DFT results

Compound  Case  Theory  Remark  Lasting energy change (of the relaxed slab holding the H and whatever left it, at rest, over the untouched slab and the free projectile) [eV]
Si(100)-(2×1), with one Br on each dimer atom  one impact of a neutral 5 eV H atom, incident along the normal, aimed at a point 0.1 Å from the highest Si atom, on a line that passes 0.77 Å from Br 2.1 Å above the top and 0.10 Å from Si at the top, slab at 0 K  r²SCAN+rVV10 on r²SCAN geometries  not checked against measurements; a longer run might end differently; one trajectory, not a mean  -1.00